DFT results

## CaPPt$_{3}$ in P4mm
PET-MAD-S 1.6 (machine-learned potential) results
lowest optical phonon frequency at Γ (imaginary shown as negative): 80.78 cm⁻¹

## HfS$_{3}$SeSn in Pm
rVV10 results
remark: without LO-TO splitting
maximum zone-center phonon frequency (no LO-TO splitting): 308 cm⁻¹

## GeSi11C2 in R3m, -0.8% uniaxial strain along [0001]
DFT-r2SCAN results
lowest optical phonon frequency at Γ (imaginary shown as negative): 63.30 cm⁻¹

## AlCaGaS$_{4}$ in P4/nbm
DFT-HSE06 results
electron band mass: 0.37 m_e

## AlCa$_{2}$Sn$_{3}$ in Cm
BEEF-vdW results
density of states within about 0.2 eV of the Fermi energy: 0.507 states/eV per atom

## AlBP2 in P-4m2, -0.5% uniaxial strain along [110]
DFT-HSE06 results
calculated minimum direct energy gap: 1.538 eV

## Mg2LaAg in F-43m
DFT (LDA) results
lowest optical phonon frequency at Γ (imaginary shown as negative): 94.74 cm⁻¹

## Li$_{2}$Se$_{3}$Si in Cc
SevenNet-l3i5 (machine-learned potential) results
bulk modulus B: 27 GPa